First-principles data

Within SevenNet-l3i5 (machine-learned potential), rhombohedral ordered ZnSe₀.₅Te₀.₅ (R3m) is found to have an atomic volume of 27 A^3/atom.
cubic MgO (Fm3̄m) (-1.5% [110] uniaxial strain) was studied in PW91, where its theoretical minimum vertical band gap equals 4.574 eV. In the lab, unstrained MgO (rocksalt, Fm-3m) shows a band gap of 7.77 eV (300 K).
Within PBE+D3(BJ), orthorhombic ordered AlSb₀.₂₅As₀.₇₅ (Pmm2) (remark: without LO-TO splitting) is found to have an ω_max(Γ) of 378 cm-1.
Within PBE, zinc blende GaAs (F4̄3m) is found to have an a of 5.768 Å, a D_calc of 5.007 g/cm3, an average nearest-neighbour interatomic distance of 2.498 Å, a shortest Ga–neighbor distance in the first coordination shell of 2.498 Å and a maximum first-shell bond length around gallium of 2.498 Å. Experimentally, GaAs (F-43m) has a = 5.654 Å (zincblende) and a density of 5.32 g/cm³ (semi-insulating).